First-principles data

Crystal & Space group & Case & observed & Functional & Remark & Result \\
\hline
La2GaAlO6 & C2/m & - & - & LDA & - & lattice constant a 9.293 Å; lattice constant b 5.359 Å; lattice constant c 5.408 Å \\
SnSSe & - & ultrathin sheet & - & RPBE & - & calculated widest gap near the Fermi level 0.958 eV; calculated gap between filled and empty levels 0.958 eV \\
Mg2Zn4S3Te3 & Cm & (010) surface, 6.2 Å film & - & HSE06@PBE & - & calculated smallest direct gap 3.391 eV \\
Sc2Ge2S5 & P-3m1 & - & - & rev-vdW-DF2 & - & formation energy -1.26 eV per atom \\
Pb$_6$S$_5$Se & #12 & - & - & PET-OMat-S (machine-learned potential) & without LO-TO splitting & highest zone-center phonon 214 cm⁻¹ \\
Sn2GeSi & R3m & - & - & AM05 & - & density of states within about 0.2 eV of the Fermi level 0.168 states/eV per atom \\
Hf$_3$Ti$_3$C$_2$N$_4$ & #8 & lead incorporated on the titanium sublattice (PbTi) (next to 1 C and 5 N), 1 out of 9 & - & r²SCAN & - & density of states within about 0.4 eV of the Fermi level 0.265 states/eV per atom \\
HfZr$_2$TiSi$_4$ & #6 & - & - & r²SCAN & - & formation energy -0.89 eV per atom \\
LiMg$_2$Ag & #225 & (110) surface plane, thickness t = 4.7 Å & - & PBEsol & - & work function 3.62 eV \\
HfSiC$_2$ & #156 & (11$\bar{2}$0) surface plane, thickness t = 8.2 Å & - & HSE06@PBE & - & electron affinity 2.87 eV \\
Ge$_8$Te$_5$Se$_3$ & - & ultrathin sheet & - & revPBE & - & ionization energy 4.21 eV \\
In$_2$Ga$_3$Al$_2$As$_7$ & #1 & neutral arsenic vacancy (VAs) (next to 2 Ga and 2 In), cell size N$_{atoms}$ = 28 & - & PBE+D3(BJ) & - & calculated widest gap near the Fermi level 0.347 eV; calculated gap between filled and empty levels 0.000 eV \\
InGa2Al3Sb6 & C2 & (100) surface, 13.3 Å film & - & LDA & doubtful: it includes the strain energy of another functional's geometry & surface energy 0.69 J/m² \\
In$_2$Al$_3$P$_4$As & #160 & tin incorporated on the indium sublattice (SnIn) (next to 4 P), 1 out of 8 & - & PBE & doubtful: it includes the strain energy of another functional's geometry & substitution energy 1.24 eV \\
LuAl3 & P63/mmc & (0001) surface, 4.6 Å film & - & r²SCAN & - & mean distance to the nearest neighbour 2.724 Å; distance between the film's outermost nuclei 2.348 Å; shortest distance between two atoms 2.675 Å \\
fcc Cu & - & (001) surface plane, thickness t = 8.9 Å & Cu (Fm-3m): mean surface energy = 1.78 J/m² & r²SCAN & - & surface energy 1.75 J/m² \\
Sc$_3$Al$_2$InN$_6$ & #8 & - & - & PBEsol & - & energy of mixing from ScInN2 and ScAlN2 in the C2/m structure 24.98 meV/atom; hole mass (harmonic mean over directions) 0.569 m_e \\
GaGe$_2$SbTe$_5$ & #156 & neutral antimony-on-germanium antisite (SbGe) (site 1 of 2), 36 atoms per supercell, pure elements as reference & - & rVV10 & - & formation energy -0.08 eV \\
zinc-blende SiGe & F-43m & (110) surface, 11.9 Å film, hydrogen-capped & - & HSE06@PBE & - & electron affinity 3.23 eV \\
Ga$_2$Al$_2$Se$_5$S & #8 & - & - & PBE & doubtful & hole mass (harmonic mean over directions) 0.972 m_e \\
InGaAlN$_3$ & #8 & neutral indium vacancy (VIn) (site 1 of 2), cell size N$_{atoms}$ = 24 & - & PBE & - & mean outward shift of the defect site's first shell of neighbours 0.102 Å; largest shift of a host atom 0.159 Å \\
HfO$_2$ & #137 & (100) surface plane, thickness t = 16.0 Å & - & PBEsol & - & ionization energy 5.55 eV \\
HfTaNb$_4$N$_6$ & #6 & neutral nitrogen vacancy (VN) (next to 1 Hf, 3 Nb and 2 Ta), 24 atoms per supercell, pure elements as reference & - & r²SCAN+SOC & doubtful: it includes the strain energy of another functional's geometry & formation energy 2.97 eV \\
CoNiAl$_2$ & #4 & (100) surface plane, thickness t = 9.2 Å & - & PBE & - & work function 4.55 eV \\